With DFT (r2SCAN), we obtain for C14 Laves phase Ru₂Zr an electronic density of states near the Fermi level (within about 0.4 eV) of 0.950 states/eV per atom. With DFT-PBE, we obtain for an oxygen atom occupying a nitrogen lattice site (O_N) (site 3 of 3) in ordered Ta₀.₄Nb₀.₆N (space group P6̄m2) (6.67% O) an electronic density of states near the Fermi level (within about 0.4 eV) of 0.096 states/eV per atom. With GFN1-xTB (tight binding), we obtain for a neutral niobium antisite on the tungsten site (Nb_W) in NbSe₄W (space group P6̄m2) (24-atom cell) (remark: doubtful: it relaxed to a cell whose proportions differ from the given one's by over 8%) an electronic density of states near the Fermi level (within about 0.4 eV) of 0.732 states/eV per atom. Calculations on F₃O₂Ta₂ (space group C2/c) with r²SCAN+SOC (remark: doubtful) yield an electronic density of states near the Fermi level (within about 0.4 eV) of 0.367 states/eV per atom.